Q: What does r2SCAN meta-GGA give for Hf3SiO8 (No. 215)?
A: The net magnetic moment is 0.0 μB/atom.

Task: estimate the HSE06 hybrid DFT result for CaBeO2 (No. 152).
Answer: net magnetic moment 0.0 μB/atom

Q: What does r²SCANh give for Ba7SnTa16O48 (No. 162)?
A: The net magnetic moment is 0.0 μB/atom.

Q: What does r2SCAN meta-GGA give for CrAl6 (No. 63)?
A: The net magnetic moment is 0.0 μB/atom.

Task: estimate the HSE06 hybrid DFT result for Ag2MgSiTe4 (No. 82).
Answer: net magnetic moment 0.0 μB/atom

Q: What does r²SCAN+rVV10 give for Cu2MnTe3 (Pmmn)?
A: The net magnetic moment is 0.6 μB/atom.

Task: estimate the r2SCAN meta-GGA result for NdMn2Si2 (I4/mmm) (remark: 4f moments left out).
Answer: net magnetic moment 0.0 μB/atom
Experimentally, it has a saturation moment per atom of 1.03 μB (ThCr2Si2 type, powder, 4.2 K, at 20 kOe, Faraday method).

Q: What does r2SCAN meta-GGA give for LaNi5Zn7 (No. 44)?
A: The net magnetic moment is 0.0 μB/atom.

Task: estimate the r²SCANh result for Mg2HgS3 (No. 43).
Answer: net magnetic moment 0.0 μB/atom

Task: estimate the r²SCAN+D4 result for As4Se2S (No. 166).
Answer: net magnetic moment 0.0 μB/atom

Task: estimate the r²SCAN+rVV10 result for MgAl(HPO4)(PO4)·2H2O (No. 4).
Answer: net magnetic moment 0.0 μB/atom

Task: estimate the r²SCAN+U result for Rb2NiO2 (No. 139).
Answer: net magnetic moment 0.0 μB/atom